Q: What does r2SCAN+D3(BJ) give for TaOBr2I in C2/m, #12 (remark: doubtful)?
A: The electron effective mass is 3.25 electron masses.

Task: estimate the r2SCAN+rVV10 result for Sn3CdO4 in Amm2, #38.
Answer: volume 16.8 Å³ per atom

Task: estimate the GGA-PBEsol result for MoW2H3 in Cmcm, #63.
Answer: volume 8.7 Å³ per atom

Q: What does SG4 give for ordered Ba0.5Sr0.5Te in R-3m, #166 (uniaxial [11-20] strain of +3%, laterally clamped)?
A: The static dielectric constant is 12.7.